DFT results

[scalar-relativistic r2SCAN] two-atom system of uncharged Ga and Nb in free space, lowest-energy electronic solution found: HOMO energy at 1.3 Å = -3.90 eV, HOMO energy at 1.4 Å = -3.59 eV, HOMO energy at 1.5 Å = -4.05 eV, HOMO energy at 1.6 Å = -4.07 eV, HOMO energy at 1.8 Å = -4.10 eV, HOMO energy at 2 Å = -3.97 eV
[scalar-relativistic r2SCAN] two-atom system of uncharged Cd and Tl in free space, lowest-energy electronic solution found: HOMO energy at 0.4 Å = -3.17 eV, HOMO energy at 0.45 Å = -5.80 eV, HOMO energy at 0.5 Å = -5.12 eV, HOMO energy at 0.6 Å = -2.56 eV, HOMO energy at 0.7 Å = -3.22 eV, HOMO energy at 0.8 Å = -4.38 eV
[scalar-relativistic r2SCAN] two-atom system of uncharged He and Cr in free space, lowest-energy electronic solution found: HOMO energy at 0.05 Å = -3.80 eV, HOMO energy at 0.07 Å = -3.29 eV, HOMO energy at 0.1 Å = -2.89 eV, HOMO energy at 0.125 Å = -2.94 eV, HOMO energy at 0.15 Å = -3.10 eV, HOMO energy at 0.2 Å = -3.63 eV
[scalar-relativistic r2SCAN] an isolated pair of neutral Ne and Ag atoms, lowest electronic state found: HOMO energy at 0.5 Å = -4.31 eV, HOMO energy at 0.6 Å = -5.17 eV, HOMO energy at 0.7 Å = -3.56 eV, HOMO energy at 0.8 Å = -2.99 eV, HOMO energy at 0.9 Å = -2.64 eV, HOMO energy at 1 Å = -2.35 eV
[scalar-relativistic r2SCAN] an isolated pair of neutral Tl atoms, lowest electronic state found: HOMO energy at 0.45 Å = -4.52 eV, HOMO energy at 0.5 Å = -3.34 eV, HOMO energy at 0.6 Å = -2.99 eV, HOMO energy at 0.7 Å = -3.78 eV, HOMO energy at 0.8 Å = -4.58 eV, HOMO energy at 0.9 Å = -6.04 eV
[scalar-relativistic r2SCAN] two-atom system of uncharged Zr and Mo in free space, lowest-energy electronic solution found: HOMO energy at 1.3 Å = -3.92 eV, HOMO energy at 1.4 Å = -3.29 eV, HOMO energy at 1.5 Å = -2.87 eV, HOMO energy at 1.6 Å = -2.61 eV, HOMO energy at 1.8 Å = -3.61 eV, HOMO energy at 2 Å = -3.92 eV
[scalar-relativistic r2SCAN] two-atom system of uncharged Si and S in free space, lowest-energy electronic solution found: HOMO energy at 0.125 Å = -4.82 eV, HOMO energy at 0.15 Å = -5.37 eV, HOMO energy at 0.2 Å = -6.14 eV, HOMO energy at 0.25 Å = -6.34 eV, HOMO energy at 0.3 Å = -6.66 eV, HOMO energy at 0.35 Å = -7.08 eV
[scalar-relativistic r2SCAN] two-atom system of uncharged Mg and Fe in free space, lowest-energy electronic solution found: HOMO energy at 0.15 Å = -7.98 eV, HOMO energy at 0.2 Å = -6.90 eV, HOMO energy at 0.25 Å = -6.15 eV, HOMO energy at 0.3 Å = -6.04 eV, HOMO energy at 0.35 Å = -6.08 eV, HOMO energy at 0.4 Å = -6.61 eV
[scalar-relativistic r2SCAN] two-atom system of uncharged Se and Sr in free space, lowest-energy electronic solution found: HOMO energy at 1.3 Å = -2.42 eV, HOMO energy at 1.4 Å = -3.08 eV, HOMO energy at 1.5 Å = -3.06 eV, HOMO energy at 1.6 Å = -3.12 eV, HOMO energy at 1.8 Å = -3.15 eV, HOMO energy at 2 Å = -3.71 eV
[scalar-relativistic r2SCAN] an isolated pair of neutral Y and Os atoms, lowest electronic state found: HOMO energy at 0.8 Å = -2.38 eV, HOMO energy at 0.9 Å = -2.67 eV, HOMO energy at 1 Å = -2.79 eV, HOMO energy at 1.1 Å = -2.84 eV, HOMO energy at 1.2 Å = -2.89 eV, HOMO energy at 1.3 Å = -2.96 eV
[scalar-relativistic r2SCAN] an isolated pair of neutral Xe atoms, lowest electronic state found: HOMO energy at 0.8 Å = -4.00 eV, HOMO energy at 0.9 Å = -3.07 eV, HOMO energy at 1 Å = -3.02 eV, HOMO energy at 1.1 Å = -2.24 eV, HOMO energy at 1.2 Å = -2.15 eV, HOMO energy at 1.3 Å = -1.93 eV
[scalar-relativistic r2SCAN] two-atom system of uncharged B and La in free space, lowest-energy electronic solution found: HOMO energy at 1.6 Å = -3.82 eV, HOMO energy at 1.8 Å = -3.25 eV, HOMO energy at 2 Å = -3.03 eV
[scalar-relativistic r2SCAN] two-atom system of uncharged He and Ti in free space, lowest-energy electronic solution found: HOMO energy at 0.6 Å = -4.34 eV, HOMO energy at 0.7 Å = -4.33 eV, HOMO energy at 0.8 Å = -4.23 eV, HOMO energy at 0.9 Å = -4.12 eV, HOMO energy at 1 Å = -4.02 eV, HOMO energy at 1.1 Å = -2.52 eV
[scalar-relativistic r2SCAN] two-atom system of uncharged Be and I in free space, lowest-energy electronic solution found: HOMO energy at 0.45 Å = -2.47 eV, HOMO energy at 0.5 Å = -2.36 eV, HOMO energy at 0.6 Å = -2.14 eV, HOMO energy at 0.7 Å = -2.01 eV, HOMO energy at 0.8 Å = -2.16 eV, HOMO energy at 0.9 Å = -2.49 eV
[scalar-relativistic r2SCAN] two-atom system of uncharged P and V in free space, lowest-energy electronic solution found: HOMO energy at 1.6 Å = -4.56 eV, HOMO energy at 1.8 Å = -4.84 eV, HOMO energy at 2 Å = -5.00 eV
[scalar-relativistic r2SCAN] an isolated pair of neutral Ni and Mo atoms, lowest electronic state found: HOMO energy at 1.2 Å = -4.23 eV, HOMO energy at 1.3 Å = -4.03 eV, HOMO energy at 1.4 Å = -3.83 eV, HOMO energy at 1.5 Å = -3.71 eV, HOMO energy at 1.6 Å = -3.70 eV, HOMO energy at 1.8 Å = -3.80 eV